DFT results

r2SCAN run on AgSrSb(10-11) surface (P6_3/mmc) (remark: may be polar) finished: surface formation energy = 0.85 J m⁻²